{"compound": "rhombohedral Mo2GaC", "space_group": "R3m", "method": "DFT (PBEsol)", "E_form [eV per atom]": -0.2}